Compound & Space group & Method & Result \\
\hline
Zn$_2$Sn$_3$O$_8$ & C2/m & DFT-r2SCAN & electron Fröhlich coupling constant 1.11; polaron binding energy for electrons 73 meV; polaron effective mass m*$_p$ (electron) 0.30 m₀; Frohlich coupling strength for holes 4.01; hole-polaron binding energy E$_b$ 280 meV; mean polar LO phonon energy 65 meV \\
zinc diphosphide (ZnP$_2$) & Pna2$_1$ & DFT-r2SCAN & electron Fröhlich coupling constant 0.155; polaron binding energy for electrons 5.0 meV; polaron effective mass m*$_p$ (electron) 0.51 m₀; Frohlich coupling strength for holes 0.161; hole-polaron binding energy E$_b$ 5.2 meV; polaron mass for holes 0.51 m₀ \\
NaH$_2$PO$_4$·H$_2$O & Pna2$_1$ & DFT-r2SCAN & electron Fröhlich coupling constant 3.02; polaron binding energy for electrons 211 meV; polaron effective mass m*$_p$ (electron) 1.0 m₀; mean polar LO phonon energy 67 meV \\
YZnSbO & P4/nmm & DFT-r2SCAN & electron Fröhlich coupling constant 1.22; polaron binding energy for electrons 39 meV; polaron effective mass m*$_p$ (electron) 1.1 m₀; Frohlich coupling strength for holes 0.924; hole-polaron binding energy E$_b$ 30 meV; polaron mass for holes 0.41 m₀ \\